Computed values

Substitutional N neighboring substitutional N in C in Fd-3m, #227 (charge +1, spin 1/2, about D3d symmetry, nucleus: C with 4 C at 1.53 to 1.55 Å, 2.51 Å from the atom with the most spin, mean of 12 alike) was studied in HSE, where its principal ¹³C hyperfine coupling constant of smallest magnitude equals 3.36 MHz, its ¹³C hyperfine principal value A2 (intermediate in magnitude) equals 3.38 MHz, its principal ¹³C hyperfine coupling constant of largest magnitude equals 6.01 MHz and its core contribution to A_iso(¹³C) equals -0.28 MHz.

A C substitutional on O neighboring a La substitutional on Hf in baddeleyite-type HfO2 (charge -2, spin 1/2, on the O site with 4 Hf at a mean 2.20 Å, about C1 symmetry, nucleus: C with 3 Hf at 2.15 to 2.20 Å and 1 La at 2.37 Å, part of the defect and with the most spin) was studied in HSE, where its principal ¹³C hyperfine coupling constant of smallest magnitude equals -23.3 MHz, its ¹³C hyperfine principal value A2 (intermediate in magnitude) equals -24.4 MHz, its principal ¹³C hyperfine coupling constant of largest magnitude equals 155 MHz and its core contribution to A_iso(¹³C) equals -69.5 MHz.